DFT results

* α-cristobalite SiO2(101) with a single-silanol density of 4.9 nm⁻², reaction O-AlMe2* + MeOH → O-AlMe(OMe)* + CH4 (co-reactant's ligand exchange; following O-H* + AlMe3 → O-AlMe2* + CH4; the grafted Al is bonded to one O and one OH of the surface), computational cell spanning 1.63 nm^2: r2SCAN+rVV10 zero-point correction to the activation barrier (from the adsorbed state) -0.15 eV, zero-point correction to the transition-state energy (relative to the separated reactants) -0.13 eV, zero-point correction to the adsorption energy before reaction 0.02 eV, zero-point correction to the reaction energy (from the separated reactants to the separated products) -0.03 eV